crystal & system & theory & remark & segregation energy from a substitutional site in bulk Mo (negative if bound) (most stable site) [eV] \\
\hline
Be solute atom at the [1-10]-axis Σ3 symmetric tilt CSL boundary on the (111) plane of bcc Mo & one solute atom per 0.69 nm² & GGA-PBEsol & the same calculation in r2SCAN missed its lab check & -1.22 \\